| compound | symmetry | case | method | substitution energy [eV] |
|---|---|---|---|---|
| Al$_4$MoTi | I$\bar{4}$m2 | Mo-site Mn, 1 out of 4 | r2SCAN | -0.28 |